Q: What does r2SCAN give for Mo2C (dimolybdenum carbide) (space group Pn-3m)?
A: The magnetic moment per atom is 0.00 μ_B/atom.

Q: What does r2SCAN give for BaSrMg3F10 (space group P21/c)?
A: The magnetic moment per atom is 0.00 μ_B/atom.

Q: What does r2SCAN+U give for MoF3 (molybdenum trifluoride) (space group Pm-3m)?
A: The magnetic moment per atom is 0.00 μ_B/atom.

Q: What does r2SCAN give for Li2MgGa (space group R-3m)?
A: The magnetic moment per atom is 0.00 μ_B/atom.

Q: What does HSE06 give for half-Heusler NbIrGe (space group F-43m)?
A: The magnetic moment per atom is 0.00 μ_B/atom.

Q: What does r2SCAN+U give for BiMnTiO5 (space group Pbam)?
A: The magnetic moment per atom is 0.00 μ_B/atom.

Q: What does rev-vdW-DF2 give for BiPo2Te2 (space group R-3m)?
A: The magnetic moment per atom is 0.00 μ_B/atom.

Task: estimate the r2SCAN+rVV10 result for CaAg2Al3 (space group P6/mmm).
Answer: magnetic moment per atom 0.00 μ_B/atom

Q: What does r2SCAN give for Fe12GaSi3 (space group R-3m)?
A: The magnetic moment per atom is 1.71 μ_B/atom.

Task: estimate the r2SCAN+rVV10 result for ordered K1.5Na0.5MgSiO4 (space group Pca21).
Answer: magnetic moment per atom 0.00 μ_B/atom

Q: What does HSE06+D3 give for BS (space group P63/mmc)?
A: The magnetic moment per atom is 0.00 μ_B/atom.

Task: estimate the r2SCAN result for NaBeP (space group P4/nmm).
Answer: magnetic moment per atom 0.00 μ_B/atom

Q: What does r2SCAN give for weberite-type La3TaO7?
A: The magnetic moment per atom is 0.00 μ_B/atom.

Task: estimate the r2SCAN result for Ba2LaLuAl2O8 (space group P21).
Answer: magnetic moment per atom 0.00 μ_B/atom

Q: What does HSEsol give for CsAgZnTiS4 (space group P2)?
A: The magnetic moment per atom is 0.00 μ_B/atom.

Q: What does r2SCAN+rVV10 give for BiInSnGeTe6 (space group R3)?
A: The magnetic moment per atom is 0.00 μ_B/atom.

Q: What does r2SCAN+rVV10 give for K2SrHgSb2 (space group Pmc21)?
A: The magnetic moment per atom is 0.00 μ_B/atom.

Q: What does r2SCAN give for HfMo2O8 (space group P213)?
A: The magnetic moment per atom is 0.00 μ_B/atom.

Q: What does r2SCAN give for BaSm2PdO5 (space group Pnma) (remark: 4f moments left out)?
A: The magnetic moment per atom is 0.00 μ_B/atom.

Q: What does r2SCAN give for NaAs (space group Immm)?
A: The magnetic moment per atom is 0.00 μ_B/atom.

Q: What does r2SCAN give for Ni3Si2 (space group Pmmn)?
A: The magnetic moment per atom is 0.00 μ_B/atom.

Q: What does r2SCAN give for Ca2InO(OH)3 (space group P-3m1)?
A: The magnetic moment per atom is 0.00 μ_B/atom.

Q: What does r2SCAN give for HgBeSe2 (space group I-42d)?
A: The magnetic moment per atom is 0.00 μ_B/atom.

Q: What does r2SCAN+U give for KTaSb2O6 (space group Pa-3)?
A: The magnetic moment per atom is 0.00 μ_B/atom.

Q: What does r2SCAN+rVV10 give for CdBe4Te5 (space group I-4m2)?
A: The magnetic moment per atom is 0.00 μ_B/atom.

Task: estimate the HSE06 result for ordered MgIn2GeAs0.5P3.5 (space group Cm).
Answer: magnetic moment per atom 0.00 μ_B/atom

Q: What does r2SCAN give for Cu2In3Sn (space group Pn-3m)?
A: The magnetic moment per atom is 0.00 μ_B/atom.

Task: estimate the HSE06 result for HfGe3O8 (space group C2/m).
Answer: magnetic moment per atom 0.00 μ_B/atom

Q: What does PBEsol give for Nb4ZnGa9 (space group Cmmm)?
A: The magnetic moment per atom is 0.00 μ_B/atom.

Task: estimate the r2SCAN result for InSb2Se4Cl (space group C2/m).
Answer: magnetic moment per atom 0.00 μ_B/atom

Q: What does r2SCAN+U give for CuTiO3 (space group P-1)?
A: The magnetic moment per atom is 0.00 μ_B/atom.

Task: estimate the HSE06 result for W4Re3Ru (space group Im-3m) (remark: the magnetic order is undecided).
Answer: magnetic moment per atom 0.31 μ_B/atom